Computed values

| Crystal | Symmetry | Case | Functional | Remark | Closest molybdenum–oxygen distance, charge state -4 [Å] | Mo displacement from the ideal lattice site, charge state -4 [Å] |
|---|---|---|---|---|---|---|
| monoclinic ZrO2 | P21/c | Mo on Zr's site | DD-RSH-CAM | this charge state isn't settled | 2.08 | 0.66 |